Calculated properties

Q: What does r²SCAN give for cadmium diffusing by the vacancy mechanism in CZr [Fm-3m] (substitutional on the C site, paired with V_C)?
A: The Cd magnetic moment in the lowest-energy configuration is 0 μ_B, the ΔV_rel (ground state) is 18.7 Å³, the nearest cadmium-zirconium separation in the lowest-energy state is 2.62 Å and the nearest cadmium-carbon separation in the lowest-energy state is 3.32 Å.

Q: What does r²SCAN give for one extra Cd atom in AlCTi2 [P63/mmc] (having replaced one Al by kick-out, that Al pushed off its site)?
A: The μ(Cd) is 0 μ_B, the Ω_rel is 16.4 Å³, the d_min(Cd-Al) is 2.84 Å and the d_min(Cd-Ti) is 2.85 Å.

Q: What does r²SCAN give for cadmium on the carbon site (Cd_C) in AlCV2 [P63/mmc]?
A: The μ(Cd) is 0 μ_B, the Ω_rel is 24.2 Å³, the d_min(Cd-V) is 2.34 Å and the d_min(Cd-Al) is 2.95 Å.